Computed values

Sn3HgTl2Br8 (space group No. 160), 119Sn Mössbauer parameters / r²SCAN+rVV10 / tin isomer shift referenced to SnO2 or CaSnO3 4.17 mm/s / QS(Sn) 0.35 mm/s / EFG tensor eigenvalue V_zz for Sn -3.86 ×10²¹ V/m² / Sn quadrupolar asymmetry parameter η_Q 0.78
SnPd9Mg2 (space group No. 107), 119Sn Mössbauer parameters / r²SCAN / tin isomer shift referenced to SnO2 or CaSnO3 1.59 mm/s / QS(Sn) 0.14 mm/s / EFG tensor eigenvalue V_zz for Sn -1.72 ×10²¹ V/m² / Sn quadrupolar asymmetry parameter η_Q 0.00
SnTi2Hf (space group No. 63), 119Sn Mössbauer parameters / r²SCAN / tin isomer shift referenced to SnO2 or CaSnO3 1.49 mm/s / QS(Sn) -0.37 mm/s / EFG tensor eigenvalue V_zz for Sn 3.96 ×10²¹ V/m² / Sn quadrupolar asymmetry parameter η_Q 0.88
Cu2MnSn (space group Fm-3m), 119Sn Mössbauer spectrum / r²SCAN / tin isomer shift referenced to SnO2 or CaSnO3 1.44 mm/s / QS(Sn) 0.00 mm/s
Ca2HfSnO6 (space group P21/c), 119Sn Mössbauer spectrum / r²SCAN / tin isomer shift referenced to SnO2 or CaSnO3 0.05 mm/s / QS(Sn) -0.16 mm/s / EFG tensor eigenvalue V_zz for Sn 1.74 ×10²¹ V/m² / Sn quadrupolar asymmetry parameter η_Q 0.80
Y3IrSn (space group Cmcm), 119Sn Mössbauer spectrum / r²SCAN / tin isomer shift referenced to SnO2 or CaSnO3 1.91 mm/s / QS(Sn) 1.45 mm/s / EFG tensor eigenvalue V_zz for Sn -16.8 ×10²¹ V/m² / Sn quadrupolar asymmetry parameter η_Q 0.49
SnIr4Sr2Sb3 (space group No. 115), 119Sn Mössbauer parameters / r²SCAN / tin isomer shift referenced to SnO2 or CaSnO3 1.59 mm/s / QS(Sn) 0.99 mm/s / EFG tensor eigenvalue V_zz for Sn -11.9 ×10²¹ V/m² / Sn quadrupolar asymmetry parameter η_Q 0.00
SnZnKRb (space group No. 11), 119Sn Mössbauer parameters / r²SCAN / tin isomer shift referenced to SnO2 or CaSnO3 1.98 mm/s / QS(Sn) 0.19 mm/s / EFG tensor eigenvalue V_zz for Sn -1.98 ×10²¹ V/m² / Sn quadrupolar asymmetry parameter η_Q 0.95